Simulation summary

silicon, (Li_i–Al_Si) defect complex, defect charge 0, point group C3v / RPBE at r2SCAN's lattice / length of the Li–Al bond at the defect center in a supercell of 64 lattice sites with single-k-point sampling 2.446 Å / average Al–Si bond length (4 bonds of the defect Al, 64-site supercell, single k-point) 2.433 Å